Simulation summary

r2SCAN+rVV10 run on triclinic AgNpH2Cl8 (P-1) finished: mean Bader basin volume (Ag) = 18.5 Å³, mean Bader basin volume (Np) = 17.0 Å³, mean Bader basin volume (H) = 4.1 Å³, mean Bader basin volume (Cl) = 30.5 Å³
r2SCAN+rVV10 run on monoclinic AgTeO2F (P2_1/m) finished: mean Bader basin volume (Ag) = 19.6 Å³, mean Bader basin volume (Te) = 17.7 Å³, mean Bader basin volume (O) = 13.1 Å³, mean Bader basin volume (F) = 14.7 Å³
r²SCAN run on rhombohedral Zr3Fe7ZnAl (R3m) finished: mean Bader basin volume (Zr) = 14.5 Å³, mean Bader basin volume (Fe) = 14.5 Å³, mean Bader basin volume (Zn) = 14.9 Å³, mean Bader basin volume (Al) = 12.7 Å³
r²SCAN run on hexagonal ZrTaNi6 (P-6m2) finished: mean Bader basin volume (Zr) = 11.8 Å³, mean Bader basin volume (Ta) = 13.0 Å³, mean Bader basin volume (Ni) = 12.4 Å³
r2SCAN+rVV10 run on rhombohedral BiInSe2 (R-3m) finished: mean Bader basin volume (Bi) = 24.9 Å³, mean Bader basin volume (In) = 25.6 Å³, mean Bader basin volume (Se) = 30.8 Å³
r²SCAN run on tetragonal Co2NbIn (P4/mmm) finished: mean Bader basin volume (Co) = 14.3 Å³, mean Bader basin volume (Nb) = 13.8 Å³, mean Bader basin volume (In) = 17.6 Å³
r²SCAN run on Co8Pd (I4/mmm) finished: mean Bader basin volume (Co) = 10.9 Å³, mean Bader basin volume (Pd) = 15.0 Å³
r2SCAN+U run on TlSrPuCl6 (P-31c) finished: mean Bader basin volume (Tl) = 34.5 Å³, mean Bader basin volume (Sr) = 19.2 Å³, mean Bader basin volume (Pu) = 20.6 Å³, mean Bader basin volume (Cl) = 37.5 Å³